Computed values

amorphous In-Zn-O with In:Zn = 1:2, In atom (bonded to 6 O; 2.98 Å from the defect) at interstitial H (charge -1; as a hydroxyl; nearest metals Zn at 2.4 Å, In at 2.4 Å, In at 2.8 Å, Zn at 3.0 Å and In at 3.0 Å) by DFT (r2SCAN) (remark: not checked against measurements; a learned potential made the glass; it may ionize in a larger cell; metals trap two of the electrons, and in HSE06 such forms are almost never as stable as charge +1; without the cell's charged background, about 0.2 eV higher per unit of positive charge; with the core hole its sign may differ) → initial-state In 1s core-level binding energy shift relative to the In average in the defect-free film -0.07 eV, In 1s BE shift (initial state only, same atom, defective minus pristine) 0.12 eV
amorphous In-Ga-Zn oxide (In:Ga:Zn = 4:1:1), In atom (bonded to 5 O; to 6 O without the defect; 2.81 Å from the defect) at interstitial H (charge +1; as a hydroxyl; nearest metals In at 2.4 Å, In at 2.8 Å, In at 2.8 Å, In at 2.9 Å and Ga at 3.0 Å) by DFT (r2SCAN) (remark: not checked against measurements; a learned potential made the glass; without the cell's charged background, about 0.2 eV higher per unit of positive charge; with the core hole its sign may differ) → initial-state In 1s core-level binding energy shift relative to the In average in the defect-free film -0.04 eV, In 1s BE shift (initial state only, same atom, defective minus pristine) 0.39 eV
amorphous In-Ga-Zn-O (In:Ga:Zn = 2:2:1), In atom (bonded to 5 O; 3.18 Å from the defect) at interstitial H (charge -1; as a hydroxyl; nearest metals Ga at 2.4 Å, Zn at 2.6 Å, Zn at 2.6 Å, In at 2.8 Å and Ga at 2.9 Å) by DFT (r2SCAN) (remark: not checked against measurements; a learned potential made the glass; it may ionize in a larger cell; metals trap two of the electrons, and in HSE06 such forms are almost never as stable as charge +1; without the cell's charged background, about 0.2 eV higher per unit of positive charge; with the core hole its sign may differ) → initial-state In 1s core-level binding energy shift relative to the In average in the defect-free film 0.13 eV, In 1s BE shift (initial state only, same atom, defective minus pristine) 0.16 eV
amorphous In-Ga-Zn-O (In:Ga:Zn = 4:2:3), In atom (bonded to 6 O; to 5 O without the defect; 2.98 Å from the defect) at interstitial H (charge +1; as a hydroxyl; nearest metals Zn at 2.3 Å, In at 2.6 Å, In at 2.6 Å, Zn at 2.6 Å and In at 3.0 Å) by DFT (r2SCAN) (remark: not checked against measurements; a learned potential made the glass; the structure isn't a minimum in HSE06; includes a lasting rearrangement of the glass; without the cell's charged background, about 0.2 eV higher per unit of positive charge; with the core hole its sign may differ) → initial-state In 1s core-level binding energy shift relative to the In average in the defect-free film 0.07 eV, In 1s BE shift (initial state only, same atom, defective minus pristine) 0.06 eV
amorphous In-Ga oxide (In:Ga = 1:1), In atom (bonded to 6 O; 3.55 Å from the defect) at an O vacancy holding one H (charge +1; as H on metal; the missing O was bonded to 2 In and 1 Ga; nearest metals In at 1.8 Å, In at 2.0 Å, Ga at 2.8 Å, In at 3.6 Å and Ga at 3.7 Å) by DFT (r2SCAN) (remark: not checked against measurements; a learned potential made the glass; includes a lasting rearrangement of the glass; without the cell's charged background, about 0.2 eV higher per unit of positive charge; with the core hole its sign may differ) → initial-state In 1s core-level binding energy shift relative to the In average in the defect-free film -0.10 eV, In 1s BE shift (initial state only, same atom, defective minus pristine) -0.02 eV
amorphous InGaZnO4 generated with a cooling rate of 270 K/ps, In atom (bonded to 5 O; 3.48 Å from the defect) at interstitial H (charge -1; as H on metal; nearest metals Ga at 1.8 Å, Zn at 1.8 Å, Zn at 2.0 Å, Ga at 2.7 Å and In at 3.5 Å) by DFT (r2SCAN) (remark: not checked against measurements; a learned potential made the glass; usually not the lowest form at this charge; without the cell's charged background, about 0.2 eV higher per unit of positive charge; with the core hole its sign may differ) → initial-state In 1s core-level binding energy shift relative to the In average in the defect-free film -0.23 eV, In 1s BE shift (initial state only, same atom, defective minus pristine) -0.29 eV
amorphous In-Ga-O with In:Ga = 3:1, In atom (bonded to 6 O; 3.36 Å from the defect) at interstitial H (charge -1; as H on metal; nearest metals In at 1.9 Å, In at 2.0 Å, Ga at 3.0 Å, In at 3.1 Å and In at 3.4 Å) by DFT (r2SCAN) (remark: not checked against measurements; a learned potential made the glass; usually not the lowest form at this charge; includes a lasting rearrangement of the glass; without the cell's charged background, about 0.2 eV higher per unit of positive charge; with the core hole its sign may differ) → initial-state In 1s core-level binding energy shift relative to the In average in the defect-free film -0.68 eV, In 1s BE shift (initial state only, same atom, defective minus pristine) -0.10 eV
amorphous In-Zn-O with In:Zn = 1:1, In atom (bonded to 5 O; to 6 O without the defect; 2.73 Å from the defect) at an O vacancy (charge +2; the missing O was bonded to 3 In and 2 Zn; nearest metals In at 2.0 Å, In at 2.4 Å, Zn at 2.5 Å, Zn at 2.7 Å and In at 2.7 Å) by DFT (r2SCAN) (remark: not checked against measurements; a learned potential made the glass; without the cell's charged background, about 0.2 eV higher per unit of positive charge; with the core hole its sign may differ) → initial-state In 1s core-level binding energy shift relative to the In average in the defect-free film -0.28 eV, In 1s BE shift (initial state only, same atom, defective minus pristine) -0.23 eV
amorphous In-Zn-O with In:Zn = 1:3, In atom (bonded to 5 O; 3.67 Å from the defect) at an O vacancy (charge +2; the missing O was bonded to 3 In and 1 Zn; nearest metals In at 2.0 Å, In at 2.2 Å, In at 2.6 Å, Zn at 2.8 Å and Zn at 2.9 Å) by DFT (r2SCAN) (remark: not checked against measurements; a learned potential made the glass; includes a lasting rearrangement of the glass; without the cell's charged background, about 0.2 eV higher per unit of positive charge; with the core hole its sign may differ) → initial-state In 1s core-level binding energy shift relative to the In average in the defect-free film 0.30 eV, In 1s BE shift (initial state only, same atom, defective minus pristine) -0.01 eV
amorphous In2O3, In atom (bonded to 6 O; 3.43 Å from the defect) at an O vacancy (charge +2; the missing O was bonded to 4 In; nearest metals In at 2.3 Å, In at 2.5 Å, In at 2.5 Å, In at 2.6 Å and In at 3.1 Å) by DFT (r2SCAN) (remark: not checked against measurements; a learned potential made the glass; without the cell's charged background, about 0.2 eV higher per unit of positive charge; with the core hole its sign may differ) → initial-state In 1s core-level binding energy shift relative to the In average in the defect-free film 0.04 eV, In 1s BE shift (initial state only, same atom, defective minus pristine) 0.30 eV
amorphous In-Zn-O with In:Zn = 5:1, In atom (bonded to 6 O; 3.93 Å from the defect) at interstitial H (charge -1; as H on metal; nearest metals In at 1.9 Å, In at 1.9 Å, In at 2.1 Å, In at 3.0 Å and In at 3.2 Å) by DFT (r2SCAN) (remark: not checked against measurements; a learned potential made the glass; usually not the lowest form at this charge; without the cell's charged background, about 0.2 eV higher per unit of positive charge; with the core hole its sign may differ) → initial-state In 1s core-level binding energy shift relative to the In average in the defect-free film -0.04 eV, In 1s BE shift (initial state only, same atom, defective minus pristine) -0.15 eV
amorphous In-Ga-Zn-O (In:Ga:Zn = 2:1:2), In atom (bonded to 5 O and 1 H; to 6 O without the defect; 2.16 Å from the defect) at an O vacancy holding two H (charge 0; as two H on metals; the missing O was bonded to 2 In, 1 Ga and 1 Zn; nearest metals Zn at 1.9 Å, In at 2.2 Å, Ga at 2.3 Å, In at 2.6 Å and Zn at 3.1 Å) by DFT (r2SCAN) (remark: not checked against measurements; a learned potential made the glass; includes a lasting rearrangement of the glass; with the core hole its sign may differ) → initial-state In 1s core-level binding energy shift relative to the In average in the defect-free film 0.57 eV, In 1s BE shift (initial state only, same atom, defective minus pristine) 0.40 eV
amorphous In-Ga-Zn-O (In:Ga:Zn = 2:1:1), In atom (bonded to 6 O; to 4 O without the defect; 3.04 Å from the defect) at interstitial H (charge -1; as a hydroxyl; nearest metals Zn at 2.3 Å, In at 2.6 Å, In at 2.7 Å, In at 3.0 Å and In at 3.0 Å) by DFT (r2SCAN) (remark: not checked against measurements; a learned potential made the glass; it may ionize in a larger cell; metals trap two of the electrons, and in HSE06 such forms are almost never as stable as charge +1; without the cell's charged background, about 0.2 eV higher per unit of positive charge; with the core hole its sign may differ) → initial-state In 1s core-level binding energy shift relative to the In average in the defect-free film -0.32 eV, In 1s BE shift (initial state only, same atom, defective minus pristine) -0.52 eV
amorphous In-Ga-Zn-O (In:Ga:Zn = 3:1:2), In atom (bonded to 5 O; 3.91 Å from the defect) at an O vacancy holding one H (charge +1; as H on metal; the missing O was bonded to 4 In; nearest metals In at 2.1 Å, In at 2.3 Å, In at 2.3 Å, In at 2.5 Å and Ga at 3.5 Å) by DFT (r2SCAN) (remark: not checked against measurements; a learned potential made the glass; without the cell's charged background, about 0.2 eV higher per unit of positive charge; with the core hole its sign may differ) → initial-state In 1s core-level binding energy shift relative to the In average in the defect-free film 0.19 eV, In 1s BE shift (initial state only, same atom, defective minus pristine) 0.20 eV
amorphous In-Ga-Zn-O (In:Ga:Zn = 1:4:1), In atom (bonded to 6 O; 3.69 Å from the defect) at interstitial H (charge +1; as a hydroxyl; nearest metals Ga at 2.5 Å, Ga at 2.5 Å, Ga at 2.7 Å, Ga at 2.7 Å and Ga at 2.8 Å) by DFT (r2SCAN) (remark: not checked against measurements; a learned potential made the glass; without the cell's charged background, about 0.2 eV higher per unit of positive charge; with the core hole its sign may differ) → initial-state In 1s core-level binding energy shift relative to the In average in the defect-free film -0.14 eV, In 1s BE shift (initial state only, same atom, defective minus pristine) 0.13 eV
amorphous In-Ga-Zn-O (In:Ga:Zn = 1:3:2), In atom (bonded to 6 O; 3.89 Å from the defect) at an O vacancy holding two H (charge +2; as one H on metal and a hydroxyl; the missing O was bonded to 2 In and 1 Ga; nearest metals Ga at 1.9 Å, In at 2.1 Å, In at 2.2 Å, Ga at 3.2 Å and Ga at 3.2 Å) by DFT (r2SCAN) (remark: not checked against measurements; a learned potential made the glass; without the cell's charged background, about 0.2 eV higher per unit of positive charge; with the core hole its sign may differ) → initial-state In 1s core-level binding energy shift relative to the In average in the defect-free film 0.74 eV, In 1s BE shift (initial state only, same atom, defective minus pristine) 0.11 eV
amorphous In-Ga-O with In:Ga = 1:5, In atom (with a share of the trapped electrons; neighbours O at 2.19, 2.24, 2.25 and 2.55 Å; nearest metal Ga at 2.64 Å; 3.01 Å from the defect) at interstitial H (charge -1; as a hydroxyl; nearest metals Ga at 2.5 Å, In at 2.5 Å, Ga at 2.5 Å, Ga at 2.8 Å and In at 2.9 Å) by DFT (r2SCAN) (remark: not checked against measurements; a learned potential made the glass; metals trap two of the electrons, and in HSE06 such forms are almost never as stable as charge +1; without the cell's charged background, about 0.2 eV higher per unit of positive charge; with the core hole its sign may differ) → initial-state In 1s core-level binding energy shift relative to the In average in the defect-free film 0.12 eV, In 1s BE shift (initial state only, same atom, defective minus pristine) 0.26 eV
amorphous In-Ga oxide (In:Ga = 2:1), In atom (bonded to 6 O; 2.38 Å from the defect) at interstitial H (charge -1; as a hydroxyl; nearest metals In at 2.4 Å, In at 2.6 Å, In at 2.7 Å, In at 2.8 Å and Ga at 3.1 Å) by DFT (r2SCAN) (remark: not checked against measurements; a learned potential made the glass; metals trap two of the electrons, and in HSE06 such forms are almost never as stable as charge +1; without the cell's charged background, about 0.2 eV higher per unit of positive charge; with the core hole its sign may differ) → initial-state In 1s core-level binding energy shift relative to the In average in the defect-free film 0.63 eV, In 1s BE shift (initial state only, same atom, defective minus pristine) 0.48 eV
amorphous In-Ga-Zn-O (In:Ga:Zn = 10:1:1), In atom (bonded to 6 O; to 5 O without the defect; 3.35 Å from the defect) at an O vacancy holding one H (charge +1; as H on metal; the missing O was bonded to 3 In; nearest metals In at 1.9 Å, In at 2.2 Å, In at 2.8 Å, In at 3.3 Å and In at 3.6 Å) by DFT (r2SCAN) (remark: not checked against measurements; a learned potential made the glass; without the cell's charged background, about 0.2 eV higher per unit of positive charge; with the core hole its sign may differ) → initial-state In 1s core-level binding energy shift relative to the In average in the defect-free film 0.21 eV, In 1s BE shift (initial state only, same atom, defective minus pristine) 0.03 eV
amorphous In-Zn oxide (In:Zn = 2:1), In atom (bonded to 4 O; to 5 O without the defect; 2.15 Å from the defect) at an O vacancy (charge 0; the missing O was bonded to 3 In and 1 Zn; nearest metals In at 1.7 Å, Zn at 1.8 Å, In at 2.2 Å, In at 3.0 Å and In at 3.3 Å) by DFT (r2SCAN) (remark: not checked against measurements; a learned potential made the glass; it may ionize in a larger cell; with the core hole its sign may differ) → initial-state In 1s core-level binding energy shift relative to the In average in the defect-free film 0.27 eV, In 1s BE shift (initial state only, same atom, defective minus pristine) 0.35 eV
amorphous In-Ga-Zn oxide (In:Ga:Zn = 5:1:3), In atom (with a share of the trapped electrons; neighbours O at 2.11, 2.16, 2.20 and 2.42 Å; nearest metal In at 2.92 Å; 1.77 Å from the defect) at an O vacancy (charge 0; the missing O was bonded to 3 In and 1 Zn; nearest metals In at 1.7 Å, In at 1.8 Å, In at 2.7 Å, Zn at 2.7 Å and In at 3.6 Å) by DFT (r2SCAN) (remark: not checked against measurements; a learned potential made the glass; with the core hole its sign may differ) → initial-state In 1s core-level binding energy shift relative to the In average in the defect-free film 0.35 eV, In 1s BE shift (initial state only, same atom, defective minus pristine) 0.24 eV
amorphous In-Ga-Zn-O (In:Ga:Zn = 1:1:2), In atom (bonded to 5 O; 2.84 Å from the defect) at an O vacancy holding one H (charge +1; as H on metal; the missing O was bonded to 1 In and 2 Zn; nearest metals Zn at 1.8 Å, Zn at 1.9 Å, In at 2.8 Å, Zn at 2.8 Å and Zn at 3.3 Å) by DFT (r2SCAN) (remark: not checked against measurements; a learned potential made the glass; without the cell's charged background, about 0.2 eV higher per unit of positive charge; with the core hole its sign may differ) → initial-state In 1s core-level binding energy shift relative to the In average in the defect-free film 0.48 eV, In 1s BE shift (initial state only, same atom, defective minus pristine) 0.60 eV
amorphous In-Ga-O with In:Ga = 1:2, In atom (bonded to 5 O and 1 H; to 6 O without the defect; 1.87 Å from the defect) at interstitial H (charge -1; as H on metal; nearest metals Ga at 1.8 Å, In at 1.9 Å, In at 2.7 Å, Ga at 2.9 Å and Ga at 3.4 Å) by DFT (r2SCAN) (remark: not checked against measurements; a learned potential made the glass; usually not the lowest form at this charge; without the cell's charged background, about 0.2 eV higher per unit of positive charge; with the core hole its sign may differ) → initial-state In 1s core-level binding energy shift relative to the In average in the defect-free film 0.46 eV, In 1s BE shift (initial state only, same atom, defective minus pristine) -0.06 eV
amorphous In-Ga-Zn-O (In:Ga:Zn = 1:2:1), In atom (bonded to 6 O; 3.76 Å from the defect) at an O vacancy (charge 0; the missing O was bonded to 1 In, 2 Ga and 1 Zn; nearest metals Ga at 1.6 Å, In at 1.7 Å, Ga at 2.5 Å, Zn at 2.6 Å and In at 3.8 Å) by DFT (r2SCAN) (remark: not checked against measurements; a learned potential made the glass; with the core hole its sign may differ) → initial-state In 1s core-level binding energy shift relative to the In average in the defect-free film 0.32 eV, In 1s BE shift (initial state only, same atom, defective minus pristine) 0.03 eV